Q: What does r2SCAN shifted to the HSE06 gap give for LiTl<sub>3</sub>F<sub>4</sub> in Pmn2<sub>1</sub>?
A: The refractive index along the a axis at 589 nm is 2.03, the refractive index for 589 nm light polarised parallel to the b-axis is 2.01 and the refractive index for 589 nm light polarised parallel to the c-axis is 2.01.